First-principles data

the reaction Mo((CH3)3CN)2(N(CH3)2)2* + H* → Mo((CH3)3CN)2(N(CH3)2)* + HN(CH3)2* on Mo(321) precovered with 7.8 H per nm², 1.67 nm² cell by harmonic transition-state theory on rev-vdW-DF2 (remark: this method missed its lab check on clean surfaces' barriers; the barrier may be too low, as DFT didn't follow the whole path; DFT didn't follow the whole path; may be too fast, as any rise to the separated fragments isn't counted) => log10 of the forward rate constant in s⁻¹ at 200 °C, per site at unit coverages -1.4, log10 of the forward rate constant in s⁻¹ at 300 °C, per site at unit coverages 1.2, log10 of the forward rate constant in s⁻¹ at 400 °C, per site at unit coverages 3.0
the reaction Ru(C2H5)Cp(CO)2* → Ru(CH3CH)Cp(CO)2* + H* on Ru(10-15) precovered with 8.9 CO per nm², 1.69 nm² cell by harmonic transition-state theory on optB88-vdW//rev-vdW-DF2 (remark: the same calculation in rev-vdW-DF2 missed its lab check on clean surfaces' barriers; may be too fast, as any rise to the separated fragments isn't counted) => log₁₀ of the forward rate constant k<sub>f</sub> (s⁻¹) at 200 °C 12.4, log₁₀ of the forward rate constant k<sub>f</sub> (s⁻¹) at 300 °C 12.5, log₁₀ of the forward rate constant k<sub>f</sub> (s⁻¹) at 400 °C 12.5
reaction Rh(hfac)(CO)2* + O* → Rh(CF3C(O)CC(CF3)O)(CO)2* + OH* on Rh(211) precovered with 5.6 O per nm², 1.78 nm² cell, hfac: hexafluoroacetylacetonate by harmonic transition-state theory on r²SCAN+rVV10//rev-vdW-DF2 (remark: the same calculation in rev-vdW-DF2 missed its lab check on clean surfaces' barriers; the layer rearranges into a higher form than its reference, and a lower one may exist; the slab's lower magnetic state isn't used; may be too fast, as any rise to the separated fragments isn't counted) => log10 of the forward rate constant in s⁻¹ at 200 °C, per site at unit coverages -5.5, log10 of the forward rate constant in s⁻¹ at 300 °C, per site at unit coverages -2.2, log10 of the forward rate constant in s⁻¹ at 400 °C, per site at unit coverages 0.1
O<sub>2</sub>* → 2 O* on Cp-precovered Ir(111) (1.9 Cp/nm²), cell cross-section 1.61 nm^2 by harmonic transition-state theory on optB88-vdW//rev-vdW-DF2 (remark: the same calculation in rev-vdW-DF2 missed its lab check on clean surfaces' barriers; an adsorbed state may be short-lived; the layer has a lower arrangement that the search missed) => log₁₀ of the forward rate constant k<sub>f</sub> (s⁻¹) at 200 °C 12.8, log₁₀ of the forward rate constant k<sub>f</sub> (s⁻¹) at 300 °C 12.9, log₁₀ of the forward rate constant k<sub>f</sub> (s⁻¹) at 400 °C 12.9